Calculated properties

| Formula | System | Theory | Remark | log10 of the rate constant of the forward reaction in s⁻¹ at 200 °C | log10 of the rate constant of the forward reaction in s⁻¹ at 300 °C | log10 of the rate constant of the forward reaction in s⁻¹ at 400 °C |
|---|---|---|---|---|---|---|
| the reaction Mo(CO)2* → Mo(CO)* + CO* on Mo(321) precovered with 10.8 N per nm² | 1.11 nm² cell | harmonic transition-state theory on r2SCAN+rVV10//rev-vdW-DF2 | the same calculation in rev-vdW-DF2 missed its lab check on clean surfaces' barriers; the surface itself rearranges; the layer rearranges into a higher form than its reference, and a lower one may exist; the layer has a lower arrangement that the search missed; the search may have missed a lower arrangement of the layer; only an estimate, as no saddle converged | 3.9 | 5.4 | 6.4 |